Relaxed structures from a DFT study of HCOOH adsorbed on Ir(111) precovered with 3.9 CO per nm²

They can include metastable forms and reference structures, such as a clean host or a free molecule. Learned potentials proposed many of the starting structures, and made any amorphous part.

A slab (C5H2Ir96O6), relaxed in rev-vdW-DF2 with the first 64 atoms held:
109
Lattice="10.9144 0 0 -5.4572 9.4522 0 0 0 27.5" pbc="T T F"
Ir 1.364 0.788 6
Ir 4.093 0.788 6
Ir 6.822 0.788 6
Ir 9.55 0.788 6
Ir 0 3.151 6
Ir 2.729 3.151 6
Ir 5.457 3.151 6
Ir 8.186 3.151 6
Ir -1.364 5.514 6
Ir 1.364 5.514 6
Ir 4.093 5.514 6
Ir 6.822 5.514 6
Ir -2.729 7.877 6
Ir 0 7.877 6
Ir 2.729 7.877 6
Ir 5.457 7.877 6
Ir 0 0 8.228
Ir 2.729 0 8.228
Ir 5.457 0 8.228
Ir 8.186 0 8.228
Ir -1.364 2.363 8.228
Ir 1.364 2.363 8.228
Ir 4.093 2.363 8.228
Ir 6.822 2.363 8.228
Ir -2.729 4.726 8.228
Ir 0 4.726 8.228
Ir 2.729 4.726 8.228
Ir 5.457 4.726 8.228
Ir -4.093 7.089 8.228
Ir -1.364 7.089 8.228
Ir 1.364 7.089 8.228
Ir 4.093 7.089 8.228
Ir 0 1.575 10.456
Ir 2.729 1.575 10.456
Ir 5.457 1.575 10.456
Ir 8.186 1.575 10.456
Ir -1.364 3.938 10.456
Ir 1.364 3.938 10.456
Ir 4.093 3.938 10.456
Ir 6.822 3.938 10.456
Ir -2.729 6.301 10.456
Ir 0 6.301 10.456
Ir 2.729 6.301 10.456
Ir 5.457 6.301 10.456
Ir -4.093 8.665 10.456
Ir -1.364 8.665 10.456
Ir 1.364 8.665 10.456
Ir 4.093 8.665 10.456
Ir 1.364 0.788 12.684
Ir 4.093 0.788 12.684
Ir 6.822 0.788 12.684
Ir 9.55 0.788 12.684
Ir 0 3.151 12.684
Ir 2.729 3.151 12.684
Ir 5.457 3.151 12.684
Ir 8.186 3.151 12.684
Ir -1.364 5.514 12.684
Ir 1.364 5.514 12.684
Ir 4.093 5.514 12.684
Ir 6.822 5.514 12.684
Ir -2.729 7.877 12.684
Ir 0 7.877 12.684
Ir 2.729 7.877 12.684
Ir 5.457 7.877 12.684
Ir 2.74 0.004 14.895
Ir 5.465 0.006 14.903
Ir -1.364 2.365 14.906
Ir 1.373 2.367 14.895
Ir 4.114 2.373 14.931
Ir 6.809 2.351 14.902
Ir -2.715 4.715 14.917
Ir 0.001 4.736 14.931
Ir 2.74 4.727 14.896
Ir 5.446 4.713 14.903
Ir -1.341 7.082 14.902
Ir 1.365 7.082 14.901
Ir 4.096 7.096 14.904
Ir 6.824 7.08 14.888
Ir 2.736 9.443 14.897
Ir 5.444 9.438 14.896
Ir 0.028 1.567 17.05
Ir 2.741 6.306 17.05
Ir 1.38 8.653 17.05
Ir 2.709 1.554 17.065
Ir 8.204 1.572 17.056
Ir -1.368 3.917 17.148
Ir 1.378 3.907 17.061
Ir 6.838 3.942 17.058
Ir -2.743 6.313 17.073
Ir 5.489 6.302 17.058
Ir -4.065 8.655 17.066
Ir -1.383 8.664 17.058
Ir 5.484 1.546 17.303
Ir 4.087 3.958 17.308
Ir 0.013 6.31 17.296
Ir 4.113 8.664 17.313
C 5.607 1.405 19.136
C 4.005 4.115 19.141
H 7.717 5.011 19.137
C 0.103 6.404 19.13
C 4.101 8.684 19.153
O -1.207 3.66 19.32
O 7.9 4.802 20.117
C -1.94 4.072 20.232
O 5.697 1.317 20.287
O 3.952 4.214 20.293
O 0.151 6.455 20.287
O 4.093 8.703 20.311
H -1.695 3.819 21.275

A slab (C5H2Ir96O6), relaxed in rev-vdW-DF2 with the first 64 atoms held:
109
Lattice="10.9144 0 0 -5.4572 9.4522 0 0 0 27.5" pbc="T T F"
Ir 1.364 0.788 6
Ir 4.093 0.788 6
Ir 6.822 0.788 6
Ir 9.55 0.788 6
Ir 0 3.151 6
Ir 2.729 3.151 6
Ir 5.457 3.151 6
Ir 8.186 3.151 6
Ir -1.364 5.514 6
Ir 1.364 5.514 6
Ir 4.093 5.514 6
Ir 6.822 5.514 6
Ir -2.729 7.877 6
Ir 0 7.877 6
Ir 2.729 7.877 6
Ir 5.457 7.877 6
Ir 0 0 8.228
Ir 2.729 0 8.228
Ir 5.457 0 8.228
Ir 8.186 0 8.228
Ir -1.364 2.363 8.228
Ir 1.364 2.363 8.228
Ir 4.093 2.363 8.228
Ir 6.822 2.363 8.228
Ir -2.729 4.726 8.228
Ir 0 4.726 8.228
Ir 2.729 4.726 8.228
Ir 5.457 4.726 8.228
Ir -4.093 7.089 8.228
Ir -1.364 7.089 8.228
Ir 1.364 7.089 8.228
Ir 4.093 7.089 8.228
Ir 0 1.575 10.456
Ir 2.729 1.575 10.456
Ir 5.457 1.575 10.456
Ir 8.186 1.575 10.456
Ir -1.364 3.938 10.456
Ir 1.364 3.938 10.456
Ir 4.093 3.938 10.456
Ir 6.822 3.938 10.456
Ir -2.729 6.301 10.456
Ir 0 6.301 10.456
Ir 2.729 6.301 10.456
Ir 5.457 6.301 10.456
Ir -4.093 8.665 10.456
Ir -1.364 8.665 10.456
Ir 1.364 8.665 10.456
Ir 4.093 8.665 10.456
Ir 1.364 0.788 12.684
Ir 4.093 0.788 12.684
Ir 6.822 0.788 12.684
Ir 9.55 0.788 12.684
Ir 0 3.151 12.684
Ir 2.729 3.151 12.684
Ir 5.457 3.151 12.684
Ir 8.186 3.151 12.684
Ir -1.364 5.514 12.684
Ir 1.364 5.514 12.684
Ir 4.093 5.514 12.684
Ir 6.822 5.514 12.684
Ir -2.729 7.877 12.684
Ir 0 7.877 12.684
Ir 2.729 7.877 12.684
Ir 5.457 7.877 12.684
Ir 0 0.007 14.906
Ir -1.353 2.351 14.906
Ir 1.358 2.355 14.9
Ir 4.093 2.37 14.899
Ir 6.832 2.364 14.889
Ir -2.729 4.737 14.906
Ir 0.012 4.729 14.888
Ir 2.743 4.723 14.931
Ir 5.449 4.715 14.906
Ir -4.085 7.077 14.903
Ir -1.369 7.078 14.902
Ir 1.373 7.096 14.933
Ir 4.089 7.081 14.922
Ir 0.007 9.443 14.897
Ir 2.721 9.439 14.905
Ir -2.723 9.451 14.888
Ir 2.747 1.551 17.056
Ir 5.478 1.57 17.053
Ir 8.189 1.587 17.061
Ir -1.344 3.933 17.064
Ir 1.348 3.938 17.059
Ir 6.849 3.922 17.061
Ir 0.005 6.275 17.058
Ir 5.478 6.306 17.064
Ir -4.065 8.663 17.064
Ir -1.373 8.674 17.058
Ir 4.12 8.664 17.062
Ir 2.751 6.297 17.158
Ir 0.019 1.572 17.316
Ir 4.122 3.908 17.294
Ir -2.709 6.297 17.316
Ir 1.366 8.684 17.297
C 4.193 3.745 19.123
H 4.609 7.364 19.129
C 1.264 8.815 19.127
C 0.02 1.562 19.157
C -2.714 6.288 19.156
O 2.53 6.166 19.329
O 4.386 7.232 20.116
C 3.263 6.584 20.241
O 0.02 1.554 20.314
O 4.243 3.65 20.277
O -2.719 6.283 20.314
O 1.211 8.898 20.282
H 2.97 6.411 21.287

A slab (C5H2Ir96O6), relaxed in rev-vdW-DF2 with the first 64 atoms held:
109
Lattice="10.9144 0 0 -5.4572 9.4522 0 0 0 27.5" pbc="T T F"
Ir 1.364 0.788 6
Ir 4.093 0.788 6
Ir 6.822 0.788 6
Ir 9.55 0.788 6
Ir 0 3.151 6
Ir 2.729 3.151 6
Ir 5.457 3.151 6
Ir 8.186 3.151 6
Ir -1.364 5.514 6
Ir 1.364 5.514 6
Ir 4.093 5.514 6
Ir 6.822 5.514 6
Ir -2.729 7.877 6
Ir 0 7.877 6
Ir 2.729 7.877 6
Ir 5.457 7.877 6
Ir 0 0 8.228
Ir 2.729 0 8.228
Ir 5.457 0 8.228
Ir 8.186 0 8.228
Ir -1.364 2.363 8.228
Ir 1.364 2.363 8.228
Ir 4.093 2.363 8.228
Ir 6.822 2.363 8.228
Ir -2.729 4.726 8.228
Ir 0 4.726 8.228
Ir 2.729 4.726 8.228
Ir 5.457 4.726 8.228
Ir -4.093 7.089 8.228
Ir -1.364 7.089 8.228
Ir 1.364 7.089 8.228
Ir 4.093 7.089 8.228
Ir 0 1.575 10.456
Ir 2.729 1.575 10.456
Ir 5.457 1.575 10.456
Ir 8.186 1.575 10.456
Ir -1.364 3.938 10.456
Ir 1.364 3.938 10.456
Ir 4.093 3.938 10.456
Ir 6.822 3.938 10.456
Ir -2.729 6.301 10.456
Ir 0 6.301 10.456
Ir 2.729 6.301 10.456
Ir 5.457 6.301 10.456
Ir -4.093 8.665 10.456
Ir -1.364 8.665 10.456
Ir 1.364 8.665 10.456
Ir 4.093 8.665 10.456
Ir 1.364 0.788 12.684
Ir 4.093 0.788 12.684
Ir 6.822 0.788 12.684
Ir 9.55 0.788 12.684
Ir 0 3.151 12.684
Ir 2.729 3.151 12.684
Ir 5.457 3.151 12.684
Ir 8.186 3.151 12.684
Ir -1.364 5.514 12.684
Ir 1.364 5.514 12.684
Ir 4.093 5.514 12.684
Ir 6.822 5.514 12.684
Ir -2.729 7.877 12.684
Ir 0 7.877 12.684
Ir 2.729 7.877 12.684
Ir 5.457 7.877 12.684
Ir 2.738 0.015 14.912
Ir 5.46 0.012 14.91
Ir 4.095 2.341 14.931
Ir -1.357 2.365 14.909
Ir 1.372 2.358 14.903
Ir 6.817 2.35 14.897
Ir -2.708 4.715 14.913
Ir 0 4.737 14.932
Ir 2.733 4.722 14.887
Ir 5.455 4.717 14.885
Ir -4.083 7.093 14.887
Ir -1.344 7.09 14.904
Ir 1.362 7.087 14.899
Ir 4.094 7.106 14.904
Ir 2.734 9.44 14.898
Ir 5.453 9.441 14.897
Ir -0.001 1.568 17.045
Ir 8.208 1.568 17.05
Ir -1.374 3.923 17.144
Ir 1.397 3.937 17.063
Ir 4.102 3.966 17.065
Ir 6.816 3.95 17.057
Ir -2.744 6.309 17.073
Ir 2.755 6.28 17.056
Ir 5.479 6.281 17.066
Ir -4.076 8.632 17.058
Ir -1.362 8.647 17.062
Ir 1.376 8.654 17.057
Ir 2.709 1.569 17.304
Ir 5.499 1.571 17.305
Ir 0.022 6.306 17.301
Ir 4.108 8.653 17.315
C 2.538 1.567 19.138
C 5.699 1.586 19.136
H 7.701 4.975 19.143
C 0.094 6.403 19.134
C 4.104 8.677 19.155
O -1.196 3.667 19.315
O 7.901 4.784 20.123
C -1.928 4.071 20.232
O 2.428 1.57 20.291
O 5.841 1.604 20.285
O 0.129 6.457 20.292
O 4.101 8.696 20.312
H -1.67 3.822 21.273

A slab (C4Ir96O4), relaxed in rev-vdW-DF2 with the first 64 atoms held:
104
Lattice="10.9144 0 0 -5.4572 9.4522 0 0 0 27.5" pbc="T T F"
Ir 1.364 0.788 6
Ir 4.093 0.788 6
Ir 6.822 0.788 6
Ir 9.55 0.788 6
Ir 0 3.151 6
Ir 2.729 3.151 6
Ir 5.457 3.151 6
Ir 8.186 3.151 6
Ir -1.364 5.514 6
Ir 1.364 5.514 6
Ir 4.093 5.514 6
Ir 6.822 5.514 6
Ir -2.729 7.877 6
Ir 0 7.877 6
Ir 2.729 7.877 6
Ir 5.457 7.877 6
Ir 0 0 8.228
Ir 2.729 0 8.228
Ir 5.457 0 8.228
Ir 8.186 0 8.228
Ir -1.364 2.363 8.228
Ir 1.364 2.363 8.228
Ir 4.093 2.363 8.228
Ir 6.822 2.363 8.228
Ir -2.729 4.726 8.228
Ir 0 4.726 8.228
Ir 2.729 4.726 8.228
Ir 5.457 4.726 8.228
Ir -4.093 7.089 8.228
Ir -1.364 7.089 8.228
Ir 1.364 7.089 8.228
Ir 4.093 7.089 8.228
Ir 0 1.575 10.456
Ir 2.729 1.575 10.456
Ir 5.457 1.575 10.456
Ir 8.186 1.575 10.456
Ir -1.364 3.938 10.456
Ir 1.364 3.938 10.456
Ir 4.093 3.938 10.456
Ir 6.822 3.938 10.456
Ir -2.729 6.301 10.456
Ir 0 6.301 10.456
Ir 2.729 6.301 10.456
Ir 5.457 6.301 10.456
Ir -4.093 8.665 10.456
Ir -1.364 8.665 10.456
Ir 1.364 8.665 10.456
Ir 4.093 8.665 10.456
Ir 1.364 0.788 12.684
Ir 4.093 0.788 12.684
Ir 6.822 0.788 12.684
Ir 9.55 0.788 12.684
Ir 0 3.151 12.684
Ir 2.729 3.151 12.684
Ir 5.457 3.151 12.684
Ir 8.186 3.151 12.684
Ir -1.364 5.514 12.684
Ir 1.364 5.514 12.684
Ir 4.093 5.514 12.684
Ir 6.822 5.514 12.684
Ir -2.729 7.877 12.684
Ir 0 7.877 12.684
Ir 2.729 7.877 12.684
Ir 5.457 7.877 12.684
Ir 0.002 0.01 14.91
Ir 2.738 0.001 14.892
Ir -1.353 2.352 14.908
Ir 1.36 2.353 14.907
Ir 4.094 2.373 14.911
Ir 6.83 2.364 14.892
Ir -2.727 4.736 14.91
Ir 0.009 4.727 14.892
Ir 2.74 4.715 14.908
Ir 5.453 4.717 14.907
Ir -4.081 7.078 14.908
Ir -1.368 7.08 14.907
Ir 1.366 7.099 14.911
Ir 4.102 7.09 14.892
Ir 0.012 9.441 14.908
Ir 2.725 9.443 14.907
Ir 2.75 1.554 17.063
Ir 5.478 1.57 17.065
Ir 8.182 1.586 17.065
Ir -1.343 3.933 17.066
Ir 1.36 3.948 17.065
Ir 6.843 3.917 17.063
Ir 0.021 6.281 17.063
Ir 2.75 6.296 17.065
Ir 5.453 6.312 17.064
Ir 4.114 8.643 17.063
Ir -4.072 8.66 17.066
Ir -1.368 8.674 17.065
Ir 0.015 1.57 17.307
Ir 4.109 3.934 17.307
Ir -2.713 6.296 17.307
Ir 1.381 8.66 17.307
C 0.009 1.557 19.151
C 4.116 3.931 19.151
C -2.721 6.284 19.151
C 1.39 8.654 19.151
O 0.004 1.547 20.307
O 4.124 3.93 20.306
O -2.726 6.275 20.307
O 1.398 8.651 20.306
